r2SCAN predicts that SrCa2YRh in P4/mmm has an average Bader charge of Sr of 0.86 e, an average Bader charge of Ca of 1.15 e, an average Bader charge of Y of 0.28 e and an average Bader charge of Rh of -3.45 e.
r2SCAN+U gives K3Cr(OH)6 in R-3c an average Bader charge of K of 0.86 e, an average Bader charge of Cr of 1.89 e, an average Bader charge of O of -1.25 e and an average Bader charge of H of 0.51 e.
r2SCAN gives Mg4Pt3Ag in R-3m an average Bader charge of Mg of 1.62 e, an average Bader charge of Pt of -1.89 e and an average Bader charge of Ag of -0.80 e.
r2SCAN predicts that SmCoSb2 in P4/nmm has an average Bader charge of Sm of 1.54 e, an average Bader charge of Co of -0.25 e and an average Bader charge of Sb of -0.64 e.
r2SCAN predicts that LaAuGaAl2 in Imm2 has an average Bader charge of La of 1.48 e, an average Bader charge of Au of -2.37 e, an average Bader charge of Ga of -0.47 e and an average Bader charge of Al of 0.68 e.
r2SCAN+rVV10 predicts that KLaPo2 in R-3m has an average Bader charge of K of 0.79 e, an average Bader charge of La of 1.69 e and an average Bader charge of Po of -1.24 e.
r2SCAN predicts that Cu3Au2 in C2/m has an average Bader charge of Cu of 0.28 e and an average Bader charge of Au of -0.42 e.
r2SCAN predicts that Ba2Au5Ge2 in P4/mmm has an average Bader charge of Ba of 1.43 e, an average Bader charge of Au of -0.72 e and an average Bader charge of Ge of 0.37 e.
r2SCAN+rVV10 gives C8H12ClN3O3S in P2_1 an average Bader charge of C of 0.67 e, an average Bader charge of H of 0.24 e, an average Bader charge of O of -1.17 e, an average Bader charge of N of -1.31 e, an average Bader charge of S of 0.00 e and an average Bader charge of Cl of -0.76 e.
r2SCAN+rVV10 predicts that C11H8Fe2O7Te2 in P-1 has an average Bader charge of Fe of 0.60 e, an average Bader charge of H of 0.05 e, an average Bader charge of C of 0.56 e, an average Bader charge of O of -1.18 e and an average Bader charge of Te of 0.27 e.
r2SCAN predicts that CrFe2Ir3 in Cmmm has an average Bader charge of Cr of 1.01 e, an average Bader charge of Fe of 0.72 e and an average Bader charge of Ir of -0.82 e.
r2SCAN+rVV10 gives CsCuPSe3 in P2_1/c an average Bader charge of Cs of 0.81 e, an average Bader charge of Cu of 0.34 e, an average Bader charge of P of 0.43 e and an average Bader charge of Se of -0.53 e.
r2SCAN gives TiCuGe in P-62m an average Bader charge of Ti of 1.32 e, an average Bader charge of Cu of -0.27 e and an average Bader charge of Ge of -1.05 e.
r2SCAN predicts that CaSiP2 in I-42d has an average Bader charge of Ca of 1.48 e, an average Bader charge of Si of 2.14 e and an average Bader charge of P of -1.81 e.
r2SCAN predicts that Zr2Cr4Co3C3 in C2/c has an average Bader charge of Zr of 1.74 e, an average Bader charge of Cr of 0.88 e, an average Bader charge of Co of -0.69 e and an average Bader charge of C of -1.64 e.
r2SCAN gives Sr4Zn3In in I4/mmm an average Bader charge of Sr of 1.25 e, an average Bader charge of Zn of -1.16 e and an average Bader charge of In of -1.52 e.